According to DFT (LDA), Sc4AuAg3 [P4/mmm] has a cell volume per atom of 18.5 A^3/atom.
According to CHGNet 0.3.0 (machine-learned potential), tetragonal ZrNi<sub>2</sub>P<sub>2</sub> [I4/mmm, no. 139] (under biaxial strain of +1% in the (100) plane, other dimensions fixed) has a strain energy of 2.695 meV per atom and a mean in-plane normal stress in the tension-positive convention of 3.092 GPa.
At the PET-OMAD-S (machine-learned potential) level, orthorhombic KTaO<sub>3</sub> [Cmmm, no. 65] shows a structural energy difference relative to the Pm-3m form of 38.69 meV per atom.
According to DFT-r2SCAN, monoclinic La<sub>3</sub>Bi<sub>6</sub>Sb<sub>2</sub>As [C2/m, no. 12] has a cell volume per atom of 29.9 A^3/atom.